Simulation summary

- TaO2, sheet: PET-OMAD-S (machine-learned potential) (remark: without LO-TO splitting) top zone-centre optical mode 574 1/cm
- Ti3VSi4 (Pmmm, orthorhombic): r2SCAN meta-GGA mean density of states in a window of roughly ±0.2 eV centred on E_F 0.560 states/eV per atom